Computed values

According to PET-OMAD-S (machine-learned potential), the Ti3Bi(100) surface (space group I4/mcm, No. 140) (slab thickness = 10.7 Å) has a surface energy of 1.12 J/m². At the HSE06 level, the (11-20) surface of Pb4CdS3Se2 (space group R3m) (4.2 Å film) shows a surface energy of 0.13 J/m². At the HSE06 level, the ordered Mg0.5Cd0.5S0.75Se0.25(010) surface (space group Cm, No. 8) (slab thickness = 4.1 Å) shows a surface energy of 0.37 J/m². At the MACE-MPA-0 (machine-learned potential) level, the BaMgBiH(100) surface (space group P4/nmm, No. 129) (slab thickness = 7.1 Å) shows a surface energy of 0.59 J/m². According to r2SCAN, the (100) surface of InAl2NP2 (space group Imm2) (7.5 Å film) has a surface energy of 1.00 J/m². At the LDA level, the (100) surface of CaTiN2 (space group Pmmn) (5.4 Å film) (remark: doubtful: it includes the strain energy of another functional's geometry) shows a surface energy of 1.57 J/m². According to PBEsol, the ScRuPtSn(100) surface (space group I-4m2, No. 119) (slab thickness = 6.4 Å) has a surface energy of 1.78 J/m². According to r2SCAN+D4+SOC, the BaAlSiF(100) surface (space group P4/nmm, No. 129) (slab thickness = 8.4 Å) has a surface energy of 0.83 J/m². At the HSE06 level, the ordered Cs0.5Li0.5CuBr2(010) surface (space group I222, No. 23) (slab thickness = 12.5 Å) shows a surface energy of 0.06 J/m². According to PBEsol, the (11-20) surface of Sr6Rh2Ag (space group P-31m) (7.4 Å film) has a surface energy of 0.51 J/m². According to r2SCAN+SOC, the Au2AgIn(100) surface (space group I-4m2, No. 119) (slab thickness = 10.2 Å) (remark: doubtful: it includes the strain energy of another functional's geometry) has a surface energy of 0.96 J/m². According to BLYP, the V5Ge(100) surface (space group Cmmm, No. 65) (slab thickness = 4.1 Å) (remark: doubtful: it includes the strain energy of another functional's geometry) has a surface energy of 1.76 J/m². According to SG4, the (10-10) surface of Hf3IrAu2Al3 (space group P-62m) (5.8 Å film) (remark: doubtful: it includes the strain energy of another functional's geometry) has a surface energy of 2.21 J/m². At the PBEsol level, the (10-10) surface of ScV2B6 (space group P6/mmm) (4.5 Å film) shows a surface energy of 4.39 J/m². At the r2SCAN+SOC level, the Ba4Sr2Ca3(100) surface (space group C2/m, No. 12) (slab thickness = 9.4 Å) (remark: doubtful: it includes the strain energy of another functional's geometry) shows a surface energy of 0.41 J/m². At the r2SCAN level, the TaNbO5(010) surface (space group P2_1/m, No. 11) (slab thickness = 5.7 Å) shows a surface energy of 0.78 J/m². At the HSE06 level, the PtSbAs(001) surface (space group P2_1/c, No. 14) (slab thickness = 6.3 Å) (remark: doubtful: it includes the strain energy of another functional's geometry) shows a surface energy of 0.85 J/m². At the r2SCAN+rVV10 level, the Mg2YNi(110) surface (space group Cmcm, No. 63) (slab thickness = 11.1 Å) (remark: doubtful: it includes the strain energy of another functional's geometry) shows a surface energy of 1.31 J/m². At the PET-OMat-S (machine-learned potential) level, the Hf2Ni2Au(100) surface (space group P4/mbm, No. 127) (slab thickness = 10.4 Å) shows a surface energy of 1.86 J/m². According to MEAM (force field), the Mn5Fe2(110) surface (space group C2/c, No. 15) (slab thickness = 7.9 Å) has a surface energy of 1.80 J/m². At the BEEF-vdW level, the TaNb2Ge6(001) surface (space group C222, No. 21) (slab thickness = 6.7 Å) (remark: doubtful: it includes the strain energy of another functional's geometry) shows a surface energy of 1.79 J/m². At the r2SCAN level, the Ca2RuGa3(10-10) surface (space group P6_3/mmc, No. 194) (slab thickness = 9.5 Å) shows a surface energy of 0.88 J/m². According to r2SCAN+SOC, the Sc4InBiN2(11-20) surface (space group P-6m2, No. 187) (slab thickness = 6.6 Å) (remark: doubtful: it includes the strain energy of another functional's geometry) has a surface energy of 1.21 J/m². At the PBEsol level, the Fe5Ni6Cu(010) surface (space group Cmmm, No. 65) (slab thickness = 15.8 Å) shows a surface energy of 2.78 J/m².